Crystal & Space group & Case & Theory & E_vac − E_VBM [eV] \\
\hline
Hg2Zn2SeTe3 & P3m1 & (11-20) surface, 4.4 Å film & GGA-PBEsol & 5.47 \\